Q: What does DFT-r2SCAN give for cubic SrIr2 (space group Fd-3m)?
A: The mass per unit volume is 13.73 g/cc, the ΔE vs. competing phases is 52 meV/atom, the E_coh per atom is 5.67 eV per atom and the density of states at the Fermi level is 0.63 per eV per atom.

Q: What does r2SCAN+U give for Sc10V4O25 (space group I-4)?
A: The mass per unit volume is 4.07 g/cc and the ΔE vs. competing phases is 69 meV/atom.

Q: What does DFT-r2SCAN give for tetragonal ordered Ge0.125Si0.875 (space group I-42m)?
A: The mass per unit volume is 2.73 g/cc, the ΔE vs. competing phases is 3 meV/atom and the E_coh per atom is 4.57 eV per atom.

Q: What does r2SCANh give for rhombohedral Pb2Zr4N3 (space group R-3m)?
A: The mass per unit volume is 8.55 g/cc and the ΔE vs. competing phases is 66 meV/atom.

Experimentally, ZrW2O8 (P213) has a density of 5.072 g/cm³.
Q: What does DFT-r2SCAN give for α-zirconium tungstate?
A: The mass per unit volume is 4.99 g/cc, the ΔE vs. competing phases is 47 meV/atom and the E_coh per atom is 6.69 eV per atom.

Q: What does DFT-r2SCAN give for orthorhombic Rh2W3O12 (space group Cmm2)?
A: The mass per unit volume is 8.04 g/cc, the ΔE vs. competing phases is 108 meV/atom and the E_coh per atom is 5.84 eV per atom.

Task: estimate the DFT-r2SCAN result for orthorhombic La4Y8Ni8Cu4Si20SeS3 (space group Pmm2).
Answer: mass per unit volume 5.47 g/cc, ΔE vs. competing phases 38 meV/atom, E_coh per atom 5.28 eV per atom and density of states at the Fermi level 0.23 per eV per atom

Q: What does DFT-r2SCAN give for tetragonal TaPd3H (space group I4mm)?
A: The mass per unit volume is 13.09 g/cc, the E_coh per atom is 4.76 eV per atom and the density of states at the Fermi level is 0.42 per eV per atom.